First-principles data

Formula & System & Functional & Remark & Result \\
\hline
OH-terminated amorphous SiO₂ (4.1 OH nm⁻²) & reaction [C5H8O2]H* + RuO4 → [C5H8O2]ORuO2(OH)* at a full inhibitor layer of pivalic acid (bound by tBuCOOH + OH* → C5H9O2* + H2O; 2.8 per nm²), A = 1.45 nm² per cell & optB88-vdW//r2SCAN+rVV10 & not checked against measurements; one patch of a glass that a learned potential made; the slab has a lower form & transition-state level, with the zero of energy at the separated reactants 0.87 eV; Ea from the adsorbed state 1.55 eV; reaction energy from the separated reactants to the adsorbed products -1.01 eV \\
clean (110) surface of tungsten & reaction Ru(EtCp)2 → C14H17Ru* + H* (by C-H scission; Ru(EtCp)2 = bis(ethylcyclopentadienyl)ruthenium) at a full inhibitor layer of butylphosphonic acid (bound by BuPO3H2 → PC4H10O3* + ½ H2; 5.4 per nm²), less one molecule per cell,, A = 1.48 nm² per cell & optB88-vdW//r2SCAN+rVV10 & not checked against measurements; an unconfirmed saddle; the reference layer relaxed to a lower form & transition-state level, with the zero of energy at the separated reactants 1.40 eV; Ea from the adsorbed state 2.16 eV; shift of the transition-state energy by the inhibitor, inhibited less uninhibited surface, each at its best site 4.52 eV \\
bare Ru(0001) & reaction TiCl4 → TiCl3* + Cl* at a full inhibitor layer of aniline (bound by aniline → C6H6N* + ½ H2; 1.9 per nm²), 1.57 nm² cell & r2SCAN+rVV10 & not checked against measurements & transition-state level, with the zero of energy at the separated reactants -2.76 eV; Ea from the adsorbed state 0.04 eV; shift of the transition-state energy by the inhibitor, inhibited less uninhibited surface, each at its best site 0.57 eV; reaction energy from the separated reactants to the adsorbed products -2.91 eV \\
amorphous Si₃N₄ with surface densities of 4.3 NH₂ and 4.3 NH per nm² & reaction Co(CO)3(NO) → Co(CO)2(NO)* + CO, A = 1.16 nm² per cell & optB88-vdW//r2SCAN+rVV10 & r2SCAN+rVV10 missed its lab check on barriers; its edge-sharing tetrahedra may be unusually reactive; one patch of a glass that a learned potential made; the slab has a lower form & transition-state level, with the zero of energy at the separated reactants 0.39 eV \\
OH-terminated amorphous HfO₂ (6.7 OH nm⁻²) & reaction Hf(NMe2)4 → HfC8H24N4(H)* (in which the surface's O-H bond parts, with what it took from the surface in brackets; Hf(NMe2)4 = tetrakis(dimethylamido)hafnium) at a full inhibitor layer of ethanol (bound by EtOH + OH* → C2H5O* + H2O; 5.9 per nm²), A = 1.19 nm² per cell & optB88-vdW//r2SCAN+rVV10 & not checked against measurements; one patch of a glass that a learned potential made & transition-state level, with the zero of energy at the separated reactants 1.31 eV; Ea from the adsorbed state 2.40 eV; shift of the transition-state energy by the inhibitor, inhibited less uninhibited surface, each at its best site 3.59 eV \\
bare Cu(111) & reaction CH3O3S* + H2O → MeSO3H + OH* at a full inhibitor layer of methanesulfonic acid (bound by MeSO3H → CH3SO3* + ½ H2; 5.4 per nm²), 1.48 nm² cell & optB88-vdW//r2SCAN+rVV10 & r2SCAN+rVV10 missed its lab check on layers' densities and losses; other bonds change too & transition-state level, with the zero of energy at the separated reactants 0.19 eV; reaction energy from the separated reactants to the adsorbed products -0.25 eV; ΔEr for non-interacting reactants going to non-interacting products 0.90 eV; E_des of the gaseous product 1.15 eV \\
wz-CoO(0001) with 5.7 bridging OH nm⁻², as a model of the native oxide on cobalt & reaction [C2H3O2]* + Ru(tmm)(CO)3 → [C2H3O2]Ru(tmm)(CO)2* + CO (Ru(tmm)(CO)3 = tricarbonyl(trimethylenemethane)ruthenium) at a full inhibitor layer of acetic acid (bound by AcOH + OH* → C2H3O2* + H2O; 5.7 per nm²), less one molecule per cell,, A = 1.40 nm² per cell & r2SCAN+rVV10 & not checked against measurements; an unconfirmed saddle & transition-state level, with the zero of energy at the separated reactants 2.16 eV; Ea from the adsorbed state 2.88 eV \\
OH-terminated amorphous Al₂O₃ (7.2 OH nm⁻²) & reaction Ta(NMe2)5 → Ta(NMe2)4* + NMe2* (Ta(NMe2)5 = pentakis(dimethylamido)tantalum), A = 1.11 nm² per cell & HSE06-D3(BJ)//r2SCAN+rVV10 & r2SCAN+rVV10 missed its lab check on barriers; a higher saddle may lie on the way; a lower path may exist; crowded by its periodic images; one patch of a glass that a learned potential made; other bonds change too; the slab has a lower form & transition-state level, with the zero of energy at the separated reactants 1.40 eV \\
bare Mo(110) & reaction [C2H5S]* + MoCl5 → Cl* + [C2H5S]MoCl4 at a full inhibitor layer of ethanethiol (bound by EtSH → C2H5S* + ½ H2; 5.9 per nm²), 1.54 nm² cell & rev-vdW-DF2//r2SCAN+rVV10 & not checked against measurements; from a constrained structure, not a true saddle; the products lie above the transition state; the top may be a constrained point on the way into the layer & transition-state level, with the zero of energy at the separated reactants -0.51 eV \\
amorphous Ta2O5 with 4.7 OH per nm² & reaction O-H* + MoO2Cl2 → O-MoO2Cl* + HCl, 1.27 nm² cell & r2SCAN+rVV10 & this method missed its lab check on barriers; a higher saddle may lie on the way; a lower path may exist; a proton moves first, over the path's highest saddle; one patch of a glass that a learned potential made; other bonds change too; the slab has a lower form & transition-state energy (relative to the separated reactants, after a proton's move) -1.25 eV \\
hydroxylated monoclinic ZrO2(-111), with 4.5 bridging OH per nm² & reaction [C6H5N]H* + Ru(EtCp)2 → [C6H5N]Ru(EtCp)* + EtCpH (Ru(EtCp)2 = bis(ethylcyclopentadienyl)ruthenium) at a full inhibitor layer of aniline (bound by aniline + OH* → C6H6N* + H2O; 2.3 per nm²), less one molecule per cell,, 1.33 nm² cell & r2SCAN+rVV10 & not checked against measurements & transition-state level, with the zero of energy at the separated reactants 1.81 eV; Ea from the adsorbed state 3.00 eV; reaction energy from the separated reactants to the adsorbed products 1.22 eV; ΔEr for non-interacting reactants going to non-interacting products 0.94 eV \\
clean (100)-oriented TiN surface & reaction [C5H7O2]* + RuO4 → [C5H7O2]O2RuO2* at a full inhibitor layer of acetylacetone (enol) (bound by Hacac → C5H7O2* + ½ H2; 3.4 per nm²), A = 1.78 nm² per cell & r2SCAN+rVV10 & not checked against measurements & transition-state level, with the zero of energy at the separated reactants -0.60 eV; reaction energy from the separated reactants to the adsorbed products -1.98 eV \\